First-principles data

MnNiC2O6 (R-3)
functional: PET-OMat-S (machine-learned potential)
second-order elastic constant C44: 43.66 GPa
Poisson's ratio (Voigt–Reuss–Hill average): 0.291
vL (polycrystal): 6.823 km/s
isotropic aggregate VS: 3.701 km/s
Debye temperature (elastic): 570.0 K

InScO3 (P3m1)
functional: DFT (PBE)
calculated band gap: 2.00 eV

Nb2VN3 (C2/m), under biaxial strain of +3% in the (001) plane, other dimensions fixed
functional: DFT (r2SCAN)
average distance from each atom to its closest neighbor: 2.152 angstrom
min. Nb–1NN distance: 2.108 angstrom
distance from niobium to the furthest atom in its first coordination sphere: 2.255 angstrom

SnBiBr (P3m1)
functional: optB88-vdW
volume: 34.6 Å³ per atom

Ge3S2Se4 (P-3m1)
functional: rev-vdW-DF2
volume: 21.9 Å³ per atom

RhCu (Cmmm), under 6 GPa
functional: DFT (r2SCAN)
volume: 12.7 Å³ per atom

Ru2RhNi (P3m1)
functional: DFT (LDA)
remark: doubtful: it includes the strain energy of another functional's geometry
E_form: 0.08 eV per atom

HgZnSTe (P3m1)
functional: MACE-MPA-0 (machine-learned potential)
remark: without LO-TO splitting
maximum zone-center phonon frequency (no LO-TO splitting): 239 1/cm